Simulation summary

r2SCAN+rVV10 run on C₁₂H₁₂BIN₈Pb (space group No. 2) finished: electron affinity (EA) of a single layer = 0.86 eV, monolayer thickness excluding van der Waals radii = 11.29 angstrom, interlayer spacing in the crystal = 10.06 angstrom, minimum interlayer atom–atom distance = 2.43 angstrom
r2SCAN with HSE06 band edges run on barium tellurite (space group No. 11), La atom occupying a Ba lattice site (La_{Ba}) finished: unpaired-electron count n_unp at a net charge of +1 = 0.00, unpaired-electron count n_unp at a net charge of 0 = 1, unpaired-electron count n_unp at a net charge of -1 = 0.00
r2SCAN+rVV10 run on mercury zinc telluride HgZnTe₂ (space group No. 115), (100) slab, terminated by HgTe over ZnTe, from the bulk band edges finished: valence band maximum below the vacuum level = 5.16 eV
r2SCAN with HSE06 band edges run on CaMgSe2 (space group R-3m), interstitial Se finished: (2+/1+) thermodynamic transition level above the valence band edge = 0.34 eV, (2+/1+) thermodynamic transition level below the conduction band edge = 3.03 eV, (1+/0) thermodynamic transition level above the valence band edge = 0.54 eV, (1+/0) thermodynamic transition level below the conduction band edge = 2.83 eV, (1−/2−) thermodynamic transition level above the valence band edge = 3.08 eV, (1−/2−) thermodynamic transition level below the conduction band edge = 0.28 eV
r2SCAN+rVV10 run on (Bi₀.₃₆₆₅As₀.₆₃₃₅)₂Te₃ (space group No. 166), substitutionally disordered alloy finished: volume per atom = 31.5 Å³ per atom
PBE0 run on ferroelectric orthorhombic hafnia, Ta-Sr pair (Ta_{Hf}–Sr_{Hf}) (remark: the host may rearrange around Sr_Hf–Ta_Hf(+1)) finished: (1+/1−) thermodynamic transition level above the valence band edge = 1.44 eV
r²SCAN run on gold oxide AuO (space group No. 15), (11-1) slab, terminated by O over Au finished: vacuum work function = 6.62 eV
r2SCAN with HSE06 band edges run on ZrO2 (space group Pca21), Na on Zr's site (remark: further charges may be stable) finished: (0/1−) thermodynamic transition level above the valence band edge = 1.06 eV, (0/1−) thermodynamic transition level below the conduction band edge = 4.44 eV, (1−/3−) thermodynamic transition level above the valence band edge = 1.40 eV, (1−/3−) thermodynamic transition level below the conduction band edge = 4.10 eV